Relaxed structures from a DFT study of the reaction AsCl3(g) → AsCl2* + Cl* (dissociative adsorption) at the two atoms of one dimer (bare Ge and bare Ge) on otherwise H-covered Ge(001)-2×1

They can include metastable forms and reference structures, such as a clean host or a free molecule. Learned potentials proposed many of the starting structures, and made any amorphous part.

A slab (AsCl3Ge112H46), relaxed in r2SCAN+rVV10 with the first 64 atoms held:
162
Lattice="16.001 0 0 0 16.001 0 0 0 27.5" pbc="T T F"
H 2 0.829 6
H 6 0.829 6
H 10.001 0.829 6
H 14.001 0.829 6
H 2 3.171 6
H 6 3.171 6
H 10.001 3.171 6
H 14.001 3.171 6
H 2 4.829 6
H 6 4.829 6
H 10.001 4.829 6
H 14.001 4.829 6
H 2 7.171 6
H 6 7.171 6
H 10.001 7.171 6
H 14.001 7.171 6
H 2 8.83 6
H 6 8.83 6
H 10.001 8.83 6
H 14.001 8.83 6
H 2 11.172 6
H 6 11.172 6
H 10.001 11.172 6
H 14.001 11.172 6
H 2 12.83 6
H 6 12.83 6
H 10.001 12.83 6
H 14.001 12.83 6
H 2 15.172 6
H 6 15.172 6
H 10.001 15.172 6
H 14.001 15.172 6
Ge 2 2 7
Ge 6 2 7
Ge 10.001 2 7
Ge 14.001 2 7
Ge 2 6 7
Ge 6 6 7
Ge 10.001 6 7
Ge 14.001 6 7
Ge 2 10.001 7
Ge 6 10.001 7
Ge 10.001 10.001 7
Ge 14.001 10.001 7
Ge 2 14.001 7
Ge 6 14.001 7
Ge 10.001 14.001 7
Ge 14.001 14.001 7
Ge 0 2 8.414
Ge 4 2 8.414
Ge 8.001 2 8.414
Ge 12.001 2 8.414
Ge 0 6 8.414
Ge 4 6 8.414
Ge 8.001 6 8.414
Ge 12.001 6 8.414
Ge 0 10.001 8.414
Ge 4 10.001 8.414
Ge 8.001 10.001 8.414
Ge 12.001 10.001 8.414
Ge 0 14.001 8.414
Ge 4 14.001 8.414
Ge 8.001 14.001 8.414
Ge 12.001 14.001 8.414
Ge 4.032 0 9.822
Ge 7.969 0 9.822
Ge 12.036 0 9.82
Ge 15.973 0 9.822
Ge 4.028 3.999 9.82
Ge 7.967 4.001 9.824
Ge 12.033 4 9.821
Ge 15.972 4 9.822
Ge 4.03 8 9.824
Ge 7.964 8.001 9.824
Ge 12.033 8.001 9.823
Ge 15.973 8.001 9.823
Ge 4.028 12.002 9.82
Ge 7.966 11.999 9.824
Ge 12.033 12.001 9.821
Ge 15.972 12.001 9.822
Ge 10.004 0 11.143
Ge 10.001 3.999 11.147
Ge 10 8 11.148
Ge 10.002 12 11.149
Ge 2.003 0 11.151
Ge 2.001 4.002 11.152
Ge 2.001 8 11.155
Ge 2.001 11.999 11.152
Ge 6 0 11.321
Ge 14.005 0 11.318
Ge 5.994 3.999 11.319
Ge 14.003 3.997 11.316
Ge 5.997 8 11.327
Ge 14.002 8.001 11.319
Ge 5.993 12.002 11.319
Ge 14.003 12.002 11.317
Ge 2.003 2.001 12.514
Ge 10.006 1.998 12.507
Ge 2.003 6 12.519
Ge 10.001 6.002 12.514
Ge 2.003 10.001 12.519
Ge 10.005 9.998 12.515
Ge 2.003 14 12.514
Ge 10.006 14.003 12.507
Ge 5.999 2 12.783
Ge 14.008 1.999 12.78
Ge 5.98 5.994 12.784
Ge 14.011 5.997 12.776
Ge 5.981 10.006 12.785
Ge 14.011 10.005 12.775
Ge 5.999 14.001 12.783
Ge 14.008 14.002 12.779
Ge 0.122 2.001 14.073
Ge 3.883 2.002 14.077
Ge 8.123 1.996 14.063
Ge 11.889 1.995 14.065
Ge 0.117 5.999 14.072
Ge 3.876 6.006 14.092
Ge 8.101 5.968 14.059
Ge 11.896 5.971 14.068
Ge 0.117 10.003 14.072
Ge 3.876 9.995 14.092
Ge 8.102 10.033 14.058
Ge 11.898 10.03 14.069
Ge 0.122 14 14.073
Ge 3.883 13.999 14.077
Ge 8.123 14.005 14.063
Ge 11.889 14.005 14.064
Ge 0.753 0 15.333
Ge 3.249 0 15.335
Ge 8.757 0 15.328
Ge 11.252 0 15.329
Ge 0.751 4 15.337
Ge 3.247 4 15.343
Ge 8.763 3.984 15.336
Ge 11.253 3.985 15.338
Ge 0.735 8.001 15.331
Ge 8.692 8 15.287
Ge 11.209 8 15.271
Ge 0.751 12.001 15.337
Ge 3.248 12.001 15.343
Ge 8.763 12.017 15.335
Ge 11.254 12.016 15.338
Ge 3.225 8 15.354
H 0.216 -0.001 16.775
H 3.783 0.001 16.777
H 8.219 -0.001 16.769
H 11.789 0 16.77
H 0.209 3.998 16.776
H 3.78 3.996 16.786
H 8.243 3.96 16.779
H 11.795 3.992 16.775
H 0.188 8 16.768
H 3.719 8.002 16.803
H 0.21 12.002 16.776
H 3.781 12.006 16.786
H 8.244 12.039 16.778
H 11.794 12.011 16.776
Cl 6.326 6.332 17.249
Cl 6.335 9.667 17.262
Cl 11.884 8 17.365
As 7.732 7.994 17.597

A slab (AsCl3Ge112H46), relaxed in r2SCAN+rVV10 with the first 64 atoms held:
162
Lattice="16.001 0 0 0 16.001 0 0 0 27.5" pbc="T T F"
H 2 0.829 6
H 6 0.829 6
H 10.001 0.829 6
H 14.001 0.829 6
H 2 3.171 6
H 6 3.171 6
H 10.001 3.171 6
H 14.001 3.171 6
H 2 4.829 6
H 6 4.829 6
H 10.001 4.829 6
H 14.001 4.829 6
H 2 7.171 6
H 6 7.171 6
H 10.001 7.171 6
H 14.001 7.171 6
H 2 8.83 6
H 6 8.83 6
H 10.001 8.83 6
H 14.001 8.83 6
H 2 11.172 6
H 6 11.172 6
H 10.001 11.172 6
H 14.001 11.172 6
H 2 12.83 6
H 6 12.83 6
H 10.001 12.83 6
H 14.001 12.83 6
H 2 15.172 6
H 6 15.172 6
H 10.001 15.172 6
H 14.001 15.172 6
Ge 2 2 7
Ge 6 2 7
Ge 10.001 2 7
Ge 14.001 2 7
Ge 2 6 7
Ge 6 6 7
Ge 10.001 6 7
Ge 14.001 6 7
Ge 2 10.001 7
Ge 6 10.001 7
Ge 10.001 10.001 7
Ge 14.001 10.001 7
Ge 2 14.001 7
Ge 6 14.001 7
Ge 10.001 14.001 7
Ge 14.001 14.001 7
Ge 0 2 8.414
Ge 4 2 8.414
Ge 8.001 2 8.414
Ge 12.001 2 8.414
Ge 0 6 8.414
Ge 4 6 8.414
Ge 8.001 6 8.414
Ge 12.001 6 8.414
Ge 0 10.001 8.414
Ge 4 10.001 8.414
Ge 8.001 10.001 8.414
Ge 12.001 10.001 8.414
Ge 0 14.001 8.414
Ge 4 14.001 8.414
Ge 8.001 14.001 8.414
Ge 12.001 14.001 8.414
Ge 4.031 0.001 9.822
Ge 7.969 0 9.822
Ge 12.034 0.001 9.821
Ge 15.971 0 9.823
Ge 4.031 4 9.823
Ge 7.963 3.999 9.82
Ge 12.028 4 9.821
Ge 15.974 3.998 9.816
Ge 4.031 8.001 9.825
Ge 7.966 8.002 9.825
Ge 12.031 8.001 9.823
Ge 15.972 8.002 9.823
Ge 4.033 12 9.824
Ge 7.968 11.999 9.826
Ge 12.034 12.001 9.82
Ge 15.976 12.002 9.821
Ge 10.003 0.003 11.145
Ge 2 3.998 11.148
Ge 9.992 3.998 11.144
Ge 9.998 8.006 11.15
Ge 10.004 12.001 11.15
Ge 2 8.001 11.153
Ge 2.004 11.997 11.153
Ge 2.001 15.998 11.15
Ge 5.998 0.001 11.319
Ge 5.998 4.003 11.325
Ge 14.005 3.988 11.304
Ge 5.999 8.004 11.328
Ge 14.001 8.004 11.317
Ge 5.999 11.996 11.328
Ge 14.006 12.009 11.311
Ge 14.001 15.999 11.32
Ge 1.999 1.998 12.512
Ge 10 2.001 12.511
Ge 1.994 5.997 12.511
Ge 9.988 6.002 12.505
Ge 2.007 9.999 12.521
Ge 10.005 10.002 12.523
Ge 2.003 13.998 12.514
Ge 10.007 14.005 12.506
Ge 5.997 2.001 12.785
Ge 14.002 1.998 12.78
Ge 5.987 6.004 12.792
Ge 14.015 5.987 12.752
Ge 5.992 9.997 12.802
Ge 14.014 10.014 12.77
Ge 5.998 14.003 12.78
Ge 14.002 14 12.784
Ge 11.9 5.954 14.021
Ge 0.117 1.997 14.071
Ge 3.879 1.998 14.074
Ge 8.118 2 14.072
Ge 11.884 1.997 14.069
Ge 0.108 5.993 14.064
Ge 3.867 6.001 14.079
Ge 8.11 5.996 14.085
Ge 0.116 10.005 14.068
Ge 3.877 9.988 14.101
Ge 8.118 10.027 14.085
Ge 11.907 10.043 14.07
Ge 0.12 13.997 14.073
Ge 3.883 13.996 14.077
Ge 8.121 14.006 14.053
Ge 11.883 13.999 14.073
Ge 11.305 7.979 15.246
Ge 11.248 -0.001 15.331
Ge 0.743 3.998 15.332
Ge 3.239 3.997 15.335
Ge 8.762 3.995 15.339
Ge 11.257 3.996 15.335
Ge 0.714 7.996 15.323
Ge 3.201 7.987 15.346
Ge 8.788 8.015 15.324
Ge 0.751 11.999 15.338
Ge 3.247 11.999 15.346
Ge 8.743 12.029 15.346
Ge 0.751 15.999 15.332
Ge 3.246 15.998 15.334
Ge 8.753 15.998 15.328
Ge 11.237 12.016 15.359
H 0.213 -0.001 16.773
H 3.781 0.001 16.777
H 11.783 0.003 16.773
H 0.203 4 16.772
H 3.774 3.999 16.777
H 8.23 3.996 16.783
H 11.806 4.018 16.769
H 0.171 7.993 16.76
H 3.676 7.953 16.803
H 0.207 11.998 16.776
H 3.78 12.008 16.789
H 11.79 12.015 16.792
H 8.173 12.083 16.766
H 8.214 15.991 16.768
Cl 12.196 7.836 17.245
Cl 6.213 9.289 17.199
As 8.025 8.121 17.679
Cl 9.354 9.757 18.282
